DFT results

formula & system & functional & remark & result \\
\hline
the reaction MoOCl4* → MoCl4* + O* on Mo(110) precovered with 5.3 NH per nm² & 1.12 nm² cell & harmonic transition-state theory on r²SCAN+rVV10//rev-vdW-DF2 & the same calculation in rev-vdW-DF2 missed its lab check on clean surfaces' barriers; the layer rearranges into a higher form than its reference, and a lower one may exist; a pose with a barely broken bond is lower; an adsorbed state may be short-lived; it may split as it lands; may be too fast, as any rise to the separated fragments isn't counted & base-10 logarithm of the forward reaction rate constant in s⁻¹ at 200 °C 11.3; base-10 logarithm of the forward reaction rate constant in s⁻¹ at 300 °C 11.5; base-10 logarithm of the forward reaction rate constant in s⁻¹ at 400 °C 11.6 \\
fragmentation of the adsorbed Ru(TMM)(CO) complex into surface-bound Ru(CO) and TMM species on the ruthenium (0001) surface & tmm: trimethylenemethane & harmonic transition-state theory on r²SCAN+rVV10//rev-vdW-DF2 & the same calculation in rev-vdW-DF2 missed its lab check on barriers; close to its periodic image, so may depend on the cell's size & base-10 logarithm of the forward reaction rate constant in s⁻¹ at 200 °C 3.3; base-10 logarithm of the forward reaction rate constant in s⁻¹ at 300 °C 4.9; base-10 logarithm of the forward reaction rate constant in s⁻¹ at 400 °C 6.0; common logarithm of the rate constant of the back reaction in s⁻¹ per site, at 300 °C and unit coverages 7.1 \\